Computed values

Pt2VGe (Pmma) | DFT (r2SCAN) | net magnetization: 0.0 μ_B/atom
GaCr2V2S8 (Imm2) | DFT (r2SCAN) | net magnetization: 0.7 μ_B/atom